compound  space group  case  theory  remark  electron effective mass [electron masses]  lab value
Sc3InGa2N6  C2/c  -  WC  doubtful  0.59  -
SiO2  Ima2  +0.5% biaxial strain in the (001) plane  r2SCAN  -  0.59  SiO2 (amorphous): electron mass 0.5 m_e (film, tunnelling effective mass, thermally grown thin oxide, Fowler-Nordheim tunnelling)
MgAl<sub>2</sub>SiO<sub>6</sub>  P-3m1  -  optB88-vdW  -  0.48  -
Ba2BiTaO6  Pmm2  -  revPBE  -  1.30  -
TaNbO<sub>5</sub>  Pm  (010) in-plane biaxial strain of +2.4%, no out-of-plane cell relaxation  PBE  doubtful  0.78  -
InAlS<sub>3</sub>  Cm  -1% [010] uniaxial strain  LDA  -  0.40  -
cubic CsSnCl<sub>3</sub>  Pm-3m  -  PBE  -  0.14  -
TiSiO<sub>4</sub>  F-43m  -  PBE+U  -  4.39  -
WMoS<sub>2</sub>Se<sub>2</sub>  Pm  biaxially strained by +2% in the (001) plane  rev-vdW-DF2  -  0.72  -
InAlO<sub>3</sub>  R32  -  mBJ  -  0.35  -
MgCd<sub>2</sub>Te<sub>3</sub>  P3m1  -  PBEsol  -  0.09  -
HgMg<sub>2</sub>Te<sub>3</sub>  P3m1  -  PBEsol  -  0.06  -